First-principles data

r2SCAN predicts that LiAc2OsO6 (space group P2_1/c) has a net magnetic moment of 0.0 μB/atom.

r2SCAN gives Os2VAl (space group P4/mmm) a volume of 13 Å³/atom.

r2SCAN+rVV10 gives CaAl2Cl8 (space group C2/c) a net magnetic moment of 0.0 μB/atom.

r2SCAN with spin-orbit coupling, self-consistent predicts that Ir2MnAl (space group P4/mmm) has a self-consistent anisotropy constant K in r2SCAN of 2.15 MJ/m³ and a self-consistent anisotropy energy per magnetic atom in r2SCAN of 0.738 meV.

r2SCAN gives Li3Mo6S8 (space group R3) a calculated band gap of 0.0 eV.

PBE predicts that EuBeSiO4 (space group Cc) has a largest atomic moment of 6.72 μB, a magnetisation of 0.95 T and a lead of parallel spins over the best other order of 1 meV per magnetic atom.

the RPA on formation and cohesion (on PBEsol's orbitals) predicts that CsSnS3 (space group P-1) has a cohesive energy by the RPA of 3.22 eV per atom.

HSEsol predicts that vacancy-ordered double perovskite Cs2PtBr6 (space group Fm-3m) has a net magnetic moment of 0.0 μB/atom.